Computed values

| Compound | Symmetry | System | Functional | Remark | E_vac − E_F [eV] | observed |
|---|---|---|---|---|---|---|
| tetragonal MgLaCuGa2 | No. 119 | (100) facet, 4.3 Å slab | DFT (r2SCAN) | - | 3.22 | - |
| MgZr2In | I4/mmm | (100) surface, 8.7 Å film | r2SCAN+SOC | - | 3.84 | - |
| fluorite-type PtSn2 | No. 225 | (110) facet, 11.4 Å slab | DFT-PBEsol | - | 4.53 | - |
| PdTeSe | P21/m | (010) surface, 7.8 Å film | hybrid DFT (HSE06) | - | 4.76 | - |
| CaNi4Si6 | I-42m | (001) surface, 12.6 Å film | hybrid DFT (HSE06) | - | 4.28 | - |
| trigonal Ir2Rh | No. 164 | (10-10) facet, 9.3 Å slab | DFT-PBEsol | - | 5.31 | - |
| tetragonal ScNi2Ge2 | No. 139 | (100) facet, 5.8 Å slab | DFT (r2SCAN) | - | 4.37 | - |
| orthorhombic WRh2 | No. 62 | (010) facet, 6.5 Å slab | DFT (r2SCAN) | - | 5.01 | - |
| tetragonal Ti4Ru5Al | No. 123 | (101) facet, 8.9 Å slab | hybrid DFT (HSE06) | - | 3.49 | - |
| monoclinic ordered Hf0.4Zr0.6C | No. 12 | (100) facet, 14.2 Å slab | DFT-PBEsol | - | 3.63 | - |
| 4H hexagonal elemental silver | - | (10-11) facet, 6.6 Å slab | hybrid DFT (HSE06) | - | 4.32 | Ag (Fm-3m): work function = 4.3 eV (bulk) |
| Ba2CuO3 | Immm | (100) surface, 5.6 Å film | DFT-PBEsol | - | 2.91 | - |
| Hf6NiSe2 | P-62m | (10-10) surface, 19.0 Å film | BLYP | - | 3.43 | - |
| trigonal TaMo5 | No. 164 | (10-10) facet, 11.6 Å slab | r2SCAN+D3(BJ)-ATM+SOC | - | 3.97 | - |
| monoclinic Pd8SbP2 | No. 12 | (100) facet, 10.6 Å slab | HSEsol | doubtful: the k-mesh, or the interpolation on it, may be too coarse | 4.86 | - |
| hexagonal YAu2In | No. 194 | (11-20) facet, 9.4 Å slab | DFT-PBEsol | - | 4.15 | - |
| cubic ScRuNiZn | No. 216 | (110) facet, 4.3 Å slab | HISS | - | 3.30 | - |
| AuCu4 | I4/m | (110) surface, 12.4 Å film | DFT (LDA) | - | 4.52 | - |
| K2CuO2 | - | thin film exposing the (110) face, ca. 11 Å thick, in the ordered crystal's own setting, outermost Cu sites occupied by Co | DFT-PBEsol | - | 3.92 | - |
| orthorhombic Nb11Mo | No. 65 | (010) facet, 6.9 Å slab | DFT-PBEsol | - | 4.70 | - |
| MgTaGe | - | (001) film, about 14 Å thick (on the ordered crystal's own axes), with In for the outermost Mg | PBEsol+SOC | - | 4.56 | - |
| Zr3N2 | Immm | (010) surface, 9.0 Å film | DFT (r2SCAN) | - | 3.11 | - |
| hexagonal LuPtSn | No. 189 | (10-10) facet, 6.4 Å slab | hybrid DFT (HSE06) | - | 3.51 | - |
| Y2NiZn | Fm-3m | (110) surface, 7.3 Å film | hybrid DFT (HSE06) | - | 3.30 | - |
| tetragonal MgZr2As2 | No. 127 | (101) facet, 12.8 Å slab | SG4 | - | 3.65 | - |
| Mg3Y3Cu2Ga | P-62m | (10-10) surface, 19.3 Å film | DFT (r2SCAN) | - | 3.18 | - |
| PbNbF6 | Fm-3m | (001) surface, 8.8 Å film | r2SCAN+SOC | - | 3.40 | - |
| AgP2F12 | - | As substituting for P in a sheet, 1 in 6 | DFT (LDA) | - | 9.95 | - |
| Ba4CaZn | - | thin film exposing the (101) face, ca. 8 Å thick, in the ordered crystal's own setting, outermost Ba sites occupied by La | v2-sregTM | - | 2.75 | - |
| monoclinic Au4Ag3Sn2 | No. 12 | (100) facet, 8.7 Å slab | DFT (r2SCAN) | doubtful: the cells may differ in a second way, such as a distortion that only some of them made, so their differences needn't come from the stated change | 4.35 | - |
| orthorhombic Y3RhPd2In2Sn | No. 38 | (010) facet, 19.7 Å slab | hybrid DFT (HSE06) | - | 3.53 | - |
| tetragonal Ti3FeRh2 | No. 123 | (110) facet, 8.2 Å slab | rMS-RPBEl | - | 4.17 | - |